Computed values

Compound & Symmetry & Functional & Remark & Result \\
\hline
In1 N4 Sc2 Y1 & I4/mmm, No. 139 & PBEsol & doubtful: two programs disagree under PBEsol & static permittivity 131.1 \\
Ga1 Ni2 Pd1 & P4/mmm, No. 123 & LDA & - & density of states within about 0.4 eV of the Fermi level 1.069 states/eV per atom; spin polarisation near the Fermi level -21.90 %; largest spin moment on one atom 0.280 μB \\
Br6 Ca2 In1 Na1 & R3, No. 146 & r2SCANh & - & volume 33.3 Å³/atom \\
SrMgTaPt2 & I-4m2 & BEEF-vdW & - & density of states within about 0.2 eV of the Fermi level 1.040 states/eV per atom \\
Ca1 Ge2 Rh2 & I4/mmm, No. 139 & HSE06 & - & volume 17.8 Å³/atom \\
half-Heusler HfIrSb & - & PBEsol & - & mean electron mass 0.21 m_e \\
Mo1 Ru1 Ti2 & P4/mmm, No. 123 & r²SCAN & - & energy of formation -0.45 eV/atom \\
F1 Lu1 Se1 & P4/nmm, No. 129 & PET-MAD-S 1.6 (machine-learned potential) & - & energy of formation -3.05 eV/atom \\